First-principles data

When tetragonal calcium copper nickel arsenide Ca2Cu3NiAs4 (P-4m2, no. 115) is calculated with r2SCAN, the lattice constant a is 4.165 Å and the lattice constant c is 9.943 Å.
When orthorhombic lead tin sulfide Pb5Sn3S8 (Pmm2, no. 25) is calculated with r2SCAN, the lattice constant a is 4.173 Å, the lattice constant b is 11.84 Å and the lattice constant c is 8.433 Å.
We ran r2SCAN on monoclinic Ca3IrSn3 intermetallic (C2/m, no. 12) and found that its lattice constant a is 11.27 Å, its lattice constant b is 4.602 Å, its lattice constant c is 15.27 Å, its density is 5.939 g/cm³, its mean distance to the nearest neighbour is 2.919 Å and its β of the conventional cell is 109.2 °.
When zirconium replacing cobalt (ZrCo) in cubic CoPt3 intermetallic (Pm-3m, no. 221) (on 1 of 8 sublattice sites) is calculated with PBEsol, the lattice constant a is 3.855 Å, the mean distance from the doped site to its 12 nearest neighbours is 2.767 Å and the change in volume per atom is 1.952 %.
When sodium replacing mercury (NaHg) in tetragonal AgCuHgGeTe4 (I-4, no. 82) (on 1 of 5 sublattice sites) is calculated with r2SCAN, the lattice constant a is 6.363 Å, the lattice constant c is 12.05 Å, the mean distance from the doped site to its 4 nearest neighbours is 2.997 Å and the change in volume per atom is 0.195 %.
When iron replacing nickel (FeNi) (12-fold site) in monoclinic calcium nickel boride Ca3Ni7B2 (C2/m, no. 12) (on 1 of 21 sublattice sites) is calculated with r2SCAN, the lattice constant a is 8.837 Å, the lattice constant b is 5.119 Å, the lattice constant c is 7.629 Å, the mean distance from the doped site to its 2 nearest neighbours is 2.058 Å and the change in volume per atom is 0.527 %.
We ran r2SCAN on copper replacing titanium (CuTi) in L21 TiCo2Al (Cu doping level: 25%) and found that its lattice constant a is 5.767 Å and its mean distance from the doped site to its 8 nearest neighbours is 2.461 Å.
When rhombohedral Y8SnSb3Te4 (R-3m, no. 166) is calculated with r2SCAN, the lattice constant a is 8.767 Å and the lattice constant c is 21.51 Å.
When hexagonal WC (P-6m2) is calculated with r2SCAN, the lattice constant a is 2.912 Å, the lattice constant c is 2.836 Å, the density is 15.61 g/cm³, the mean distance to the nearest neighbour is 2.199 Å and the mean distance from W to its 6 nearest neighbours is 2.199 Å. Experiment gives it a = 2.9, c = 2.828 Å (WC type) and a density of 15.7 g/cm³ (simple hexagonal).
We ran r2SCAN on orthorhombic Pt4NiGa intermetallic (Cmmm, no. 65) and found that its lattice constant a is 3.933 Å, its lattice constant b is 11.17 Å, its lattice constant c is 3.903 Å, its density is 17.60 g/cm³, its mean distance to the nearest neighbour is 2.622 Å and its shortest distance between two atoms is 2.618 Å.
We ran r2SCAN on tetragonal Ti3Ag2 intermetallic (I4/mmm, no. 139) and found that its lattice constant a is 3.193 Å and its lattice constant c is 16.61 Å.
When boron replacing silicon (BSi) in hexagonal Bi2Si3O9 (P6_3/m, no. 176) (on 1 of 6 sublattice sites) is calculated with r2SCAN, the lattice constant a is 6.721 Å, the lattice constant c is 9.363 Å, the mean distance from the doped site to its 4 nearest neighbours is 1.479 Å and the change in volume per atom is -4.465 %.
When gallium replacing cadmium (GaCd) in tetragonal cadmium difluoride (P4_2/mnm, no. 136) (on 1 of 8 sublattice sites) is calculated with r2SCAN, the lattice constant a is 5.080 Å, the lattice constant c is 3.465 Å, the mean distance from the doped site to its 6 nearest neighbours is 1.927 Å and the change in volume per atom is -2.328 %.
We ran r2SCAN on antimony replacing phosphorus (SbP) in tetragonal GaAl4P4As (I-4, no. 82) (on 1 of 16 sublattice sites) and found that its lattice constant a is 8.768 Å, its lattice constant c is 5.546 Å, its mean distance from the doped site to its 4 nearest neighbours is 2.586 Å and its change in volume per atom is 1.808 %.
We ran HSE06 on trigonal RaSb2O6 (P-31m, no. 162) and found that its lattice constant a is 5.328 Å, its lattice constant c is 5.983 Å, its density is 6.385 g/cm³, its mean distance to the nearest neighbour is 2.080 Å and its shortest distance between two atoms is 1.991 Å.
We ran r2SCAN on K substituting for Ba in Ba2PdO2F2 (I4/mmm) (1 in 10) and found that its lattice constant a is 4.127 Å, its lattice constant c is 14.16 Å, its mean distance from the doped site to its 8 nearest neighbours is 2.826 Å and its change in volume per atom is -0.503 %.
We ran r2SCAN on bromine replacing sulfur (BrS) in monoclinic Ag2HgSnS2Se2 (C2, no. 5) (on 1 of 8 sublattice sites) and found that its lattice constant a is 13.61 Å, its lattice constant b is 5.910 Å, its lattice constant c is 5.932 Å, its mean distance from the doped site to its 4 nearest neighbours is 2.915 Å and its change in volume per atom is 2.030 %.
When SrAu2Ge2 (P4/nmm) is calculated with r2SCAN, the lattice constant a is 4.483 Å, the lattice constant c is 10.71 Å, the density is 9.672 g/cm³, the mean distance to the nearest neighbour is 2.755 Å and the shortest distance between two atoms is 2.541 Å. When SrAu2Ge2 (ThCr2Si2 type, I4/mmm) is measured, the density is 9.89 g/cm³ (X-ray density, X-ray diffraction).
We ran r2SCAN on Zr substituting for La in La2Cu2O5 (Pbam) (1 in 8) and found that its lattice constant a is 5.490 Å, its lattice constant b is 10.55 Å, its lattice constant c is 3.844 Å, its mean distance from the doped site to its 10 nearest neighbours is 2.538 Å and its change in volume per atom is 0.088 %.
We ran r2SCAN on copper replacing nickel (CuNi) (next to 8 Al, 4 Ir, 1 Ni and 1 Pt) in monoclinic IrPtNi2Al4 intermetallic (Cm, no. 8) (on 1 of 8 sublattice sites) and found that its lattice constant a is 5.801 Å, its lattice constant b is 5.797 Å, its lattice constant c is 6.849 Å, its mean distance from the doped site to its 14 nearest neighbours is 2.759 Å and its change in volume per atom is 0.469 %.
We ran r2SCAN on Fe substituting for Ni (site 1 of 2) in Co2Ni2Cu3 (R3m) (25% Fe) and found that its lattice constant a is 2.493 Å, its lattice constant c is 43.20 Å, its mean distance from the doped site to its 12 nearest neighbours is 2.512 Å and its change in volume per atom is 1.019 %.
When orthorhombic HfZr2Ni4Bi4 intermetallic (Fmm2, no. 42) is calculated with r2SCAN, the lattice constant a is 8.760 Å, the lattice constant b is 8.760 Å and the lattice constant c is 12.22 Å.
We ran PBEsol on C substituting for B in MnB (Cmcm) (25% C) and found that its lattice constant a is 2.954 Å, its lattice constant b is 7.394 Å, its lattice constant c is 2.895 Å, its mean distance from the doped site to its 2 nearest neighbours is 1.745 Å and its change in volume per atom is -1.842 %.
We ran r2SCAN on Sn substituting for Ga in Sc2ZrGa2 (P4/mbm) (1 in 12) and found that its lattice constant a is 7.665 Å, its lattice constant c is 3.452 Å, its mean distance from the doped site to its 11 nearest neighbours is 3.045 Å and its change in volume per atom is 1.224 %.
When cadmium replacing copper (CdCu) in stannite Cu2HgSnS4 (Cd doping level: 25%) is calculated with r2SCAN, the lattice constant a is 5.708 Å, the lattice constant c is 11.16 Å, the mean distance from the doped site to its 4 nearest neighbours is 2.551 Å and the change in volume per atom is 6.501 %.
We ran r2SCAN on arsenic replacing germanium (AsGe) in trigonal Hf3GeCN (P-3m1, no. 164) (on 1 of 6 sublattice sites) and found that its lattice constant a is 3.266 Å, its lattice constant c is 18.58 Å, its mean distance from the doped site to its 6 nearest neighbours is 2.792 Å and its change in volume per atom is -0.042 %.
When scandium replacing yttrium (ScY) in cubic yttrium rhodium antimonide YRhSb (F-43m, no. 216) (on 1 of 8 sublattice sites) is calculated with r2SCAN, the lattice constant a is 6.495 Å, the mean distance from the doped site to its 4 nearest neighbours is 2.721 Å and the change in volume per atom is -1.224 %.
We ran r2SCAN on orthorhombic Ag2ZnSnS2Te2 (Fmm2, no. 42) and found that its lattice constant a is 8.095 Å, its lattice constant b is 8.628 Å and its lattice constant c is 12.50 Å.
When orthorhombic Ta3W13 intermetallic (Amm2, no. 38) is calculated with r2SCAN, the lattice constant a is 6.384 Å, the lattice constant b is 9.033 Å, the lattice constant c is 9.040 Å, the density is 18.68 g/cm³, the mean distance to the nearest neighbour is 2.750 Å and the mean distance from Ta to its 8 nearest neighbours is 2.783 Å.
We ran r2SCAN on tetragonal W4Mn intermetallic (I4/m, no. 87) and found that its lattice constant a is 6.963 Å, its lattice constant c is 3.150 Å, its density is 17.18 g/cm³, its mean distance to the nearest neighbour is 2.699 Å and its shortest distance between two atoms is 2.698 Å.
When W substituting for Zr in Zr2Cu2GeSiP2 (P-4m2) (1 in 8) is calculated with r2SCAN, the lattice constant a is 3.579 Å, the lattice constant c is 9.499 Å, the mean distance from the doped site to its 12 nearest neighbours is 2.862 Å and the change in volume per atom is -1.484 %.
When lead replacing thallium (PbTl) in rhombohedral thallium tantalum fluoride TlTaF6 (R-3, no. 148) (on 1 of 4 sublattice sites) is calculated with PBEsol, the lattice constant a is 5.876 Å, the lattice constant c is 16.40 Å, the mean distance from the doped site to its 6 nearest neighbours is 2.513 Å and the change in volume per atom is -10.49 %.